First-principles data

At the GGA-PBEsol level, intermetallic CaZr2Pt3 in #123 shows a DOS within ~0.2 eV of EF of 0.731 states/eV per atom, a GH of 36.41 GPa, an E_VRH of 98.15 GPa, a c11 of 149.8 GPa, a c12 of 92.31 GPa and a c13 of 76.45 GPa.
At the HSE06 hybrid DFT level, Mn4ZnSSeTe3 in Cm (remark: not the ground state) shows a calculated energy band gap of 1.3 eV.
According to MACE-MPA-0 (machine-learned potential), intermetallic Fe2Co in #139 (at 4 GPa) has a minimum optical phonon frequency ω_min at the Γ point (imaginary modes negative) of 208.0 cm^-1.
According to r2SCAN meta-GGA, silver metagermanate in #9 (remark: without LO-TO splitting) has a top zone-centre optical mode of 822 cm^-1.
According to DFT-LDA, Zn3SeTe2 in #119 has a CBM effective mass of 0.09 m_e.
At the LMBJ level, MgCu2SnTe4 (magnesium copper tin telluride) in #121 shows a calculated minimum direct energy gap of 0.522 eV.
According to PET-OMAD-S (machine-learned potential), molybdenum triselenide in #204 has an E_form of -0.3 eV per atom.
At the HISS level, Al5N2Sb2P in #8 shows a calculated energy band gap of 0.0 eV.
At the GGA-PBEsol level, intermetallic CrAu8 in #139 shows a minimum optical phonon frequency ω_min at the Γ point (imaginary modes negative) of 64.44 cm^-1.
According to GGA-PBEsol, Si3C in #164 (+3% uniaxial strain along [11-20]) has a mean atomic volume of 15 Å3/atom.
At the r2SCAN+D3(BJ) level, YLaO2BrI in #44 shows an E_form of -3.3 eV per atom.
According to GGA-PBEsol, MoFe2Ni in P4/mmm (at 2.5 GPa) (remark: without LO-TO splitting) has a top zone-centre optical mode of 265 cm^-1.
According to SevenNet-l3i5 (machine-learned potential), FeNiP (iron nickel phosphide) in #189 (+3.6% shear strain between [11-20] and [0001]) has a ΔE vs. the undeformed cell of 3.145 meV/atom and a shear stress τ of 2.572 GPa.
According to HSE06 hybrid DFT, intermetallic Ti7Cr in #65 (remark: without LO-TO splitting) has a top zone-centre optical mode of 296 cm^-1.
At the r2SCAN meta-GGA level, intermetallic PdAlSn in #216 shows a bulk elastic modulus of 111 GPa.
At the GGA-PBEsol level, BaSrSi (barium strontium silicide) in #216 shows an isotropic aggregate VP of 3.398 km/s, an aggregate shear-wave velocity VS of 1.842 km/s and a θD from elastic constants of 181.5 K.
At the r2SCAN+SOC level, PdAu2Sn4 in R-3m (+1% uniaxial strain along [0001]) shows a calculated energy band gap of 0.0 eV.
According to r2SCAN meta-GGA, ordered Sn0.75Ge0.25O2 in #148 has a minimum optical phonon frequency ω_min at the Γ point (imaginary modes negative) of 98.85 cm^-1, an average lattice thermal conductivity at 300 K of 11.54 W m⁻¹ K⁻¹, a 300 K lattice thermal conductivity (LTC) transverse to the c axis of 11.63 W m⁻¹ K⁻¹, a κL,c(300 K) of 11.37 W m⁻¹ K⁻¹ and an average lattice thermal conductivity of the isotopically pure crystal at 300 K of 11.82 W m⁻¹ K⁻¹.
According to GGA-PBEsol, intermetallic ZrNiCuAl in #216 has a θD from elastic constants of 375.2 K.
According to GGA-PBEsol, intermetallic NbTiMo2 in #216 (on the lattice of NbWMo2) has a room-temperature resistivity of 11 micro-ohm cm.
At the HSE06 hybrid DFT level, intermetallic TiPd7 in #139 (+1.2% biaxial strain in the (100) plane) shows a calculated energy band gap of 0.0 eV.
At the DFT-LDA level, CdPb4S5 (cadmium lead sulfide) in #71 shows a GH of 32.23 GPa, an E_VRH of 83.47 GPa, a ν_VRH of 0.295, an isotropic aggregate VP of 3.778 km/s and an aggregate shear-wave velocity VS of 2.037 km/s.
According to HSE06 hybrid DFT, Si2S3O in #5 has a calculated energy band gap of 4.5 eV.
At the Stillinger-Weber (force field) level, ordered Cd0.25Hg0.5Zn0.25S in #8 (-0.5% uniaxial strain along [100]) shows a ΔE vs. the undeformed cell of 0.143 meV/atom and a σ (uniaxial, tension positive) of -0.391 GPa.
According to r2SCAN meta-GGA, Cu2TlCsBr3Cl in #1 has a minimum optical phonon frequency ω_min at the Γ point (imaginary modes negative) of 19.62 cm^-1, an orientationally averaged electronic relative permittivity εr,∞ of 3.420 and an isotropically averaged refractive index n(λ → ∞) of 1.849.
According to HSE06 hybrid DFT, Rb2CN2 in C2/m has a calculated energy band gap of 4.1 eV.
At the GGA-PBEsol level, Sr2CaMoO6 (strontium calcium molybdenum oxide) in #12 shows a CBM effective mass of 0.98 m_e.
According to N12, dizinc stannate in #74 has a mean atomic volume of 12 Å3/atom.
At the N12 level, InBiTa2O8 in P-1 (remark: doubtful: it includes the strain energy of another functional's geometry) shows an E_form of -2.3 eV per atom.
According to PET-OMat-S (machine-learned potential), MgInBi in F-43m has a mean atomic volume of 30 Å3/atom.
At the rVV10 level, CrGa2O4 (chromium gallium oxide) in #164 shows a mean atomic volume of 12 Å3/atom.
At the DFT-LDA level, MgCuN (magnesium copper nitride) in #131 shows an E_form of -0.5 eV per atom.